Simulation summary

r2SCAN+U predicts that K2CoCl2F2 (C2/m) has a ⟨μ_spin(Co)⟩ including induced moments of 3 Bohr magnetons.

r2SCAN meta-GGA predicts that F₆InMg (Fm-3m) has a ⟨μ_spin(F)⟩ including induced moments of 0.17 Bohr magnetons.

r2SCAN+rVV10 gives C₁₂H₈Cl₂MnN₄ (P2₁/c) a ⟨μ_spin(Mn)⟩ including induced moments of 5 Bohr magnetons.

r2SCAN+U+rVV10 predicts that Cl₄CoSr (I4₁/a) has a ⟨μ_spin(Co)⟩ including induced moments of 3 Bohr magnetons.

r2SCAN meta-GGA predicts that PtTi₂Zn₂ (I4/mmm) has a ⟨μ_spin(Ti)⟩ including induced moments of 0.91 Bohr magnetons.

r2SCAN meta-GGA predicts that Fe₂HfSn (Fm-3m) has a ⟨μ_spin(Fe)⟩ including induced moments of 1.66 Bohr magnetons.

r2SCAN+U predicts that Eu₂H₈Th (Immm) has a ⟨μ_spin(Eu)⟩ including induced moments of 7 Bohr magnetons.

r2SCAN meta-GGA predicts that Cr₂GaO₆ (P4₂/mnm) has a ⟨μ_spin(Cr)⟩ including induced moments of 1.5 Bohr magnetons.

r2SCAN meta-GGA gives AcIrF7 (P21) a ⟨μ_spin(Ir)⟩ including induced moments of 1 Bohr magnetons.

r2SCAN+U predicts that CdF₉Mn₂Tl₃ (P-3m1) has a ⟨μ_spin(Mn)⟩ including induced moments of 5 Bohr magnetons.

r2SCAN meta-GGA gives In₃Na₄O₈Pd (C2/m) a ⟨μ_spin(Pd)⟩ including induced moments of 1 Bohr magnetons.

r2SCAN+U predicts that MnO₆RhTa (P4₂nm) has a ⟨μ_spin(Mn)⟩ including induced moments of 3 Bohr magnetons.

r2SCAN+U predicts that FeGe₂NaO₆ (C2/c) has a ⟨μ_spin(Fe)⟩ including induced moments of 5 Bohr magnetons.

r2SCAN meta-GGA predicts that Ag₃F₃O₃Ru (R3) has a ⟨μ_spin(Ru)⟩ including induced moments of 1.98 Bohr magnetons.

r2SCAN+U gives GeMoO₅Sr (C2/c) a ⟨μ_spin(Mo)⟩ including induced moments of 2 Bohr magnetons.

r2SCAN meta-GGA predicts that cobalt carbodiimide (P6₃/mmc) has a ⟨μ_spin(Co)⟩ including induced moments of 2.86 Bohr magnetons.

r2SCAN+U predicts that EuNi₂Sb₂ (I4/mmm) has a ⟨μ_spin(Eu)⟩ including induced moments of 7.07 Bohr magnetons.

r2SCAN+U gives Er2Cu(SO4)2(TeO3)2 (P-1) a ⟨μ_spin(Cu)⟩ including induced moments of 1 Bohr magnetons.

r2SCAN+U gives Eu2Co(BO3)2 (C2/m) a ⟨μ_spin(Eu)⟩ including induced moments of 6.98 Bohr magnetons and a ⟨μ_spin(Co)⟩ including induced moments of 2.97 Bohr magnetons.

r2SCAN+U predicts that CoF₁₁NaZr₂ (C2/m) has a ⟨μ_spin(Co)⟩ including induced moments of 3 Bohr magnetons.

r2SCAN meta-GGA gives AsCu₂O₅ (Cmcm) a ⟨μ_spin(Cu)⟩ including induced moments of 1.4 Bohr magnetons.

r2SCAN+U predicts that MoO₁₂P₄ (C2/c) has a ⟨μ_spin(Mo)⟩ including induced moments of 2 Bohr magnetons.

r2SCAN meta-GGA gives CrSiZr (Pnma) a ⟨μ_spin(Cr)⟩ including induced moments of 2.51 Bohr magnetons.

r2SCAN+U+rVV10 predicts that Cl₄InV (C2/c) has a ⟨μ_spin(V)⟩ including induced moments of 2 Bohr magnetons.